Computed values

V_O defect in amorphous InGaZnO4 with a low density of 4.75 g/cm³, S7 (168-atom structural model) by r²SCAN + transition-state theory (remark: a learned potential made the glass; not checked against measurements) → defect diffusivity at 100 °C in charge state +2, as log10(D in cm²/s) -22.3, defect diffusivity at 200 °C in charge state +2, as log10(D in cm²/s) -18.1, defect diffusivity at 300 °C in charge state +2, as log10(D in cm²/s) -15.5, defect diffusivity at 400 °C in charge state +2, as log10(D in cm²/s) -13.7